Calculated properties

[GGA-PBEsol] α-cristobalite SiO2(101) with 4.9 NH2 per nm², band of the N-C stretch of CH3 bonded to N (mixed with the N-C stretch of CH2 bonded to C and N; skeletal bend at Hf bonded to five N; the higher in wavenumber of 2 such; one mode per cell) at the reacting site after the step N-H* + Hf(NEtMe)4 → N-Hf(NEtMe)3* + HNEtMe, 1.6 nm² cell (remark: such values missed their lab check in r2SCAN+rVV10; one of several forms of this termination; the product may have lower forms): harmonic frequency = 1133 1/cm